1. intermetallic ReIr2 in Cmcm, no. 63: r²SCAN, from the Fermi surface mean plasma frequency 5.84 eV
2. praseodymium ruthenium silicide PrRu2Si2 in I4/mmm, no. 139: r²SCAN, from the Fermi surface mean plasma frequency 4.69 eV
3. B33 ZrNi in Cmcm, no. 63: r²SCAN, from the Fermi surface mean plasma frequency 3.69 eV
4. intermetallic Ti3W2NiCu3 in I4mm, no. 107: r²SCAN, from the Fermi surface mean plasma frequency 3.49 eV
5. intermetallic MnFeCo2 in P4/nmm, no. 129: r²SCAN, from the Fermi surface mean plasma frequency 3.70 eV
6. intermetallic Ru2VGa in Fm-3m, no. 225: r²SCAN, from the Fermi surface mean plasma frequency 2.13 eV
7. intermetallic Ba2Al9 in R-3c, no. 167: r²SCAN, from the Fermi surface mean plasma frequency 3.62 eV
8. intermetallic NiRuAl2 in Fm-3m, no. 225: r²SCAN, from the Fermi surface mean plasma frequency 4.94 eV
9. intermetallic UAl3 in I4/mmm, no. 139: r²SCAN, from the Fermi surface mean plasma frequency 3.32 eV
10. Na3C2As in R-3m, no. 166: r²SCAN, from the Fermi surface mean plasma frequency 1.62 eV
11. intermetallic Os5ZnAl7 in I4mm, no. 107: r²SCAN, from the Fermi surface mean plasma frequency 4.10 eV
12. lutetium ruthenium silicide LuRu2Si2 in I4/mmm, no. 139: r²SCAN, from the Fermi surface mean plasma frequency 4.72 eV
13. TiFeOs2Al2 in Cmmm: r²SCAN, from the Fermi surface mean plasma frequency 3.22 eV
14. intermetallic TaNi in P4/nmm, no. 129: r²SCAN, from the Fermi surface mean plasma frequency 4.85 eV
15. intermetallic IrBe in Pm-3m, no. 221: r²SCAN, from the Fermi surface mean plasma frequency 10.07 eV
16. TiCoRu2Al2 in P3m1: r²SCAN, from the Fermi surface mean plasma frequency 3.54 eV